Simulation summary

According to r2SCAN meta-GGA, Sn<sub>4</sub>Zr<sub>5</sub>(0001) (space group P6<sub>3</sub>/mcm) has an electron work function of 3.72 eV. At the r2SCAN meta-GGA level, Au<sub>3</sub>CsGa<sub>2</sub>(101) (space group Pnma) shows an electron work function of 2.71 eV. According to DFT (PBEsol), CoSc<sub>2</sub>Zr(010) (space group Pnma) (non-spin-polarized) has an electron work function of 2.97 eV. According to DFT (PBEsol), Au<sub>2</sub>La(010) (space group Imma) has an electron work function of 2.77 eV. According to r2SCAN+rVV10, the (100) surface of La5Pb2As (space group Pbam) has an electron work function of 2.78 eV. According to r2SCAN meta-GGA, RhY<sub>2</sub>Zn(101) (space group P2<sub>1</sub>/m) has an electron work function of 3.11 eV. According to r2SCAN+D4, C<sub>3</sub>Y<sub>3</sub>Zn(102) (space group Pmma) has an electron work function of 2.96 eV. At the DFT (PBEsol) level, ditungsten boride(101) (space group I4/mcm) shows an electron work function of 4.47 eV. At the r2SCAN meta-GGA level, Fe<sub>3</sub>Ga<sub>3</sub>Mn<sub>2</sub>(112) (space group Pmmm) shows an electron work function of 4.58 eV. According to r2SCAN meta-GGA, the (310) surface of Hf2ZrGe2 (space group P4/mbm) has an electron work function of 3.89 eV. At the r2SCAN meta-GGA level, Bi<sub>5</sub>Pt<sub>3</sub>Sn(013) (space group P2/m) shows an electron work function of 4.46 eV. According to r2SCAN meta-GGA, Pb<sub>3</sub>Th(111) (space group Pm-3m) has an electron work function of 3.74 eV. At the r2SCAN meta-GGA level, the (310) surface of Li2Ag4In3 (space group C2/m) shows an electron work function of 4.13 eV. At the r2SCAN meta-GGA level, Ca<sub>3</sub>CuPd<sub>2</sub>(102) (space group Pnma) shows an electron work function of 2.89 eV. At the r2SCAN meta-GGA level, D023 hafnium trialuminide(114) shows an electron work function of 4.33 eV. At the r2SCAN meta-GGA level, N<sub>6</sub>TiZr<sub>5</sub>(010) (space group Cmcm) shows an electron work function of 3.06 eV.